Calculated properties

r²SCAN gives SrLaF₅ in C2/c a volume of 15.1 Å³ per atom.
r²SCAN gives CaTi₂Pt₂ in I4/mmm a volume of 20.1 Å³ per atom.